DFT results

tetragonal In4PAs3 in I-42m, No. 121 / r2SCAN / bulk modulus B: 60 GPa